DFT results

A neutral missing O atom in tausonite (SrTiO<sub>3</sub>) (40-atom cell, μ<sub>i</sub> = μ<sub>i</sub>(pure element)) was studied in SevenNet-l3i5+D3(BJ) (machine-learned potential), where its defect formation enthalpy ΔH<sub>f</sub> equals 5.22 eV.

Within DFT-PBE, the (11-20) face of hexagonal HfZr (space group P-6m2, hexagonal) (6.4 Å thick) is found to have a work function of 3.11 eV.